Simulation summary

With PBE0-D3(BJ)//ωB97X-D3(BJ), we obtain for the gas-phase reaction Ru(acac)2(CO) + SiH3OH → RuH(OSiH3)(acac)2(CO) (second reactant: a molecular model of a lone silanol, in its smallest model; surface modeled: silica; acac: acetylacetonate) (remark: not checked against measurements; the product's new H bridges the metal and a ligand's carbon; a species has a lower, rearranged form) a H(products) − H(reactants) at 298 K of 88.3 kJ mol⁻¹. With rev-vdW-DF2//PBE0-D3(BJ), we obtain for the gas-phase reaction RhCl(CO)2 → RhCl(CO) + CO (remark: not checked against measurements; spin-orbit coupling is treated only roughly) a 298 K enthalpy of reaction of 259.4 kJ mol⁻¹.